Calculated properties

DFT (PBE) run on Al3GaO6 (space group Cm, monoclinic), Cd substituting for Al (CdAl) (site 3 of 3), 1 in 12 finished: net spin magnetic moment per cell = 1 μ_B, largest atomic spin magnetic moment = 0.231 μ_B
DFT (PBEsol) run on Al6O (space group R-3m, rhombohedral), N substituting for O (NO), 1 in 4 (remark: doubtful) finished: net spin magnetic moment per cell = 0.153 μ_B, largest atomic spin magnetic moment = 0.021 μ_B
r²SCAN+D3(BJ) run on Na3NO3 (space group I4cm), F substituting for O (2-fold site), 8.33% F finished: net spin magnetic moment per cell = 1 μ_B, largest atomic spin magnetic moment = 0.555 μ_B
revPBE run on ZnSiN2 (space group P3m1, trigonal), Ge substituting for N (GeN) (next to 3 Si and 1 Zn), 1 in 18 (remark: doubtful) finished: net spin magnetic moment per cell = 0.333 μ_B, largest atomic spin magnetic moment = 0.026 μ_B
revTPSS run on InGa3TeSe3 (space group P1, triclinic), Ge substituting for Ga (GeGa) (site 5 of 6), 1 in 12 (remark: doubtful) finished: net spin magnetic moment per cell = 0.002 μ_B, largest atomic spin magnetic moment = 0.000 μ_B
DFT (PBEsol) run on BaZnAsF (space group P4/nmm), neutral Zn vacancy, 32-atom cell (remark: doubtful: the moment doesn't fit the electron count, so bands are partly filled on this k-mesh) finished: net spin magnetic moment per cell = 0.667 μ_B, largest atomic spin magnetic moment = 0.068 μ_B
r2SCAN meta-GGA run on HfTi3O8 (space group P-4m2), neutral O vacancy (site 3 of 4), 48-atom cell (remark: doubtful: the moment doesn't fit the electron count, so bands are partly filled on this k-mesh) finished: net spin magnetic moment per cell = 1.325 μ_B, largest atomic spin magnetic moment = 0.141 μ_B
DFT (PBE) run on YSc4N5 (space group C2/m, monoclinic), C substituting for N (CN) (next to 6 Sc), 1 in 15 (remark: doubtful) finished: net spin magnetic moment per cell = 0.103 μ_B, largest atomic spin magnetic moment = 0.032 μ_B
PBE+U run on ZnWO4 (space group F-43m, cubic), vanadium substituting for W, 25% V finished: net spin magnetic moment per cell = 1 μ_B, largest atomic spin magnetic moment = 0.263 μ_B
r2SCAN meta-GGA run on cubic SrCl2, S substituting for Cl (SCl), 1 in 16 finished: net spin magnetic moment per cell = 0.998 μ_B, largest atomic spin magnetic moment = 0.468 μ_B
DFT (PBEsol) run on InAlO3 (space group C2/m, monoclinic), neutral In-site vacancy (VIn), 30-atom cell finished: net spin magnetic moment per cell = 2.999 μ_B, largest atomic spin magnetic moment = 0.534 μ_B
vdW-DF-C09 run on Pb3GeSi3C5 (space group P3m1, trigonal), Bi substituting for Pb (BiPb) (site 1 of 3), 1 in 9 (remark: doubtful) finished: net spin magnetic moment per cell = 0.132 μ_B, largest atomic spin magnetic moment = 0.023 μ_B